DFT results

According to ωB97M-V/SMD//B3LYP-D4, the first transition state of Ge-O bond breaking in the aqueous etching of GeO2 by HCl (modeled with the Ge(OH)F2-OGe(OH)3 cluster) (3 further explicit waters, etchant at 1 mol/L, its parts already together, associative path; at this point: Ge-Cl forms) has a Wiberg index of the scissile Ge–O bond to the leaving group of 0.80, an IAO charge on the central Ge atom of 1.87 e, an IAO charge q(O) of the leaving atom of -0.92 e and a Wiberg bond index of the forming Ge–Cl bond of 0.14. According to ωB97M-V/SMD//B3LYP-D4, the first transition state in the aqueous cleavage of the Ge-O bond of GeH2(SiH3)-OH (a cluster model of SiGe) by H3PO4 (3 further explicit waters, etchant at 1 mol/L, associative path; at this point: Ge-O forms and H transfer) has a Wiberg index of the scissile Ge–O bond to the leaving group of 0.53, an IAO charge on the central Ge atom of 0.62 e, an IAO charge q(O) of the leaving atom of -0.80 e and a Wiberg bond index of the forming Ge–O bond of 0.18.